[HSE06] AlN (aluminium nitride), defect pair of Sc substituting for Al and Li substituting for Al, charge -1, spin 1/2, about Cs symmetry, nucleus: Sc with 5 N at 2.03 to 2.78 Å, part of the defect, 2.05 Å from the atom with the most spin (remark: transition-metal guests' couplings missed their lab check): isotropic ⁴⁵Sc hyperfine coupling constant A_iso = -19.1 MHz, axial ⁴⁵Sc HFC parameter b (A∥ = A_iso + 2b) = 4.56 MHz